{"compound": "Cd2Hg2S3Se", "space_group": "P3m1", "system": "(11-20) surface, 8.5 Å film", "method": "DFT (PBEsol)", "ionization potential (IP) [eV]": 5.90}
{"compound": "Rh3W", "space_group": "P6_3/mmc, No. 194", "system": "(0001) surface plane, 6.5 Å film", "method": "DFT (PBEsol)", "γ_surf [J m⁻²]": 2.78}
{"compound": "Mn2RuGe", "space_group": "F-43m", "method": "DFT (PBEsol)", "remark": "doubtful", "cell volume per atom [A^3/atom]": 12.3}
{"compound": "Co2GeS2Se", "space_group": "P2_1, No. 4", "system": "(001) surface plane, 16.6 Å film", "method": "DFT (PBEsol)", "ionization potential (IP) [eV]": 5.08}
{"compound": "AgBr6CsInRb", "space_group": "F-43m, No. 216", "method": "DFT (PBEsol)", "cell volume per atom [A^3/atom]": 32.3}
{"compound": "Si2TiZr", "space_group": "P2_1/m, No. 11", "method": "DFT (PBEsol)", "enthalpy of formation [eV/atom]": -0.90}
{"compound": "Al4BaGe4Zr", "space_group": "P2/m, No. 10", "method": "vdW-DF-C09", "remark": "doubtful: the k-mesh, or the interpolation on it, may be too coarse", "N(E) within ~0.4 eV of EF [states/eV per atom]": 0.372}
{"compound": "GeSi2Sn", "space_group": "R3m, No. 160", "system": "(11-20) surface plane, 6.1 Å film, hydrogen-capped", "method": "DFT (PBEsol)", "ionization potential (IP) [eV]": 4.70}
{"compound": "vanadium(IV) selenide", "space_group": "P-3m1, No. 164", "system": "neutral v_Se, 24-atom cell", "method": "PBE+D3(BJ)", "mean outward displacement of first-shell atoms from the defect site [angstrom]": 0.334, "max. displacement of host atoms [angstrom]": 0.380}
{"compound": "TiAsI", "space_group": "P3m1", "method": "HSEsol", "theoretical bandgap energy [eV]": 1.34}
{"compound": "BaNbO6SrZr", "space_group": "F-43m, No. 216", "method": "optB88-vdW", "remark": "doubtful", "N(E) within ~0.4 eV of EF [states/eV per atom]": 0.201}
{"compound": "Ba2O6SnZr", "space_group": "P4/mmm, No. 123", "method": "DFT (LDA)", "remark": "doubtful", "harmonic mean of the directional hole effective masses [m_e]": 1.087}
{"compound": "Co4GeSi3", "space_group": "R3, No. 146", "system": "neutral Ge_Co (next to 6 Co, 1 Ge and 6 Si), 32-atom cell, from the pure elements", "method": "DFT (PBE)", "remark": "doubtful: it includes the strain energy of another functional's geometry", "defect formation enthalpy ΔHf [eV]": 4.62}
{"compound": "AuSbTa6", "space_group": "Pm-3, No. 200", "method": "SevenNet-0 (machine-learned potential)", "cell volume per atom [A^3/atom]": 18.5}
{"compound": "Al4PSb3", "space_group": "P-43m, No. 215", "system": "neutral Al_i, 32-atom cell, from the pure elements", "method": "LAK", "remark": "doubtful: it includes the strain energy of another functional's geometry", "defect formation enthalpy ΔHf [eV]": 2.76}
{"compound": "L12 Co3Ta", "space_group": "Pm-3m, No. 221", "system": "(111) surface plane, 10.4 Å film", "method": "DFT (PBE)", "vacuum work function [eV]": 4.65}